Computed values

compound & space group & system & functional & remark & result \\
\hline
Pd₉CoMg₂ & P4/mmm & - & r2SCAN with spin–orbit coupling & - & magnetic anisotropy energy density 0.013 MJ/m³; MAE 0.015 meV per magnetic atom \\
La₃BCCl₃ & P-1 & - & r2SCAN & - & main component Vzz of the EFG tensor at B -1.66 ×10²¹ V/m²; asymmetry parameter of the electric field gradient at B 0.57; absolute value of eQV_zz/h at the boron nucleus 1.63 MHz; max. NQR freq. (B) 0.857 MHz; main component Vzz of the EFG tensor at C -1.37 ×10²¹ V/m²; asymmetry parameter of the electric field gradient at C 0.36 \\
AuPuI6 & P-1 & 197Au Mössbauer spectrum & r2SCAN+rVV10 & - & Mössbauer quadrupole splitting of gold 1.41 mm/s; main component Vzz of the EFG tensor at Au 13.3 ×10²¹ V/m²; asymmetry parameter of the electric field gradient at Au 0.04 \\
Ga₅P₃Se₃ & Pmm2 & Mn_Ga, 2g site at (0, 0.34, 0.01), under growth conditions most favorable to the defect & r2SCAN with HSE06 band edges & - & formation energy at the VBM for charge state 0 0.71 eV; formation energy at the VBM for charge state -1 1.23 eV \\
La2Ir4BiSb3 & P-4m2 & - & r2SCAN & - & Curie temperature TC 183 K \\
In2O3 & Pbcn & Cl on O's site, site 8d at 0.15 0.39 0.4, in the growth that favours it most & r2SCAN with HSE06 band edges & further charges may be stable & formation energy ΔEf with the Fermi level at the center of the bandgap 0.12 eV \\
Pt₅VMg₄ & P4/mmm & - & r2SCAN with spin–orbit coupling & - & V orbital moment for magnetization along the c axis 0.010 Bohr magnetons; V orbital magnetic moment (spin quantization axis along a) 0.031 Bohr magnetons \\
Ir3Ga2S2 & R-3m & - & r2SCAN & - & main component Vzz of the EFG tensor at Ir 3.16 ×10²¹ V/m²; asymmetry parameter of the electric field gradient at Ir 0.92; absolute value of eQV_zz/h at the iridium nucleus 62.4 MHz; max. NQR freq. (Ir) 35.3 MHz \\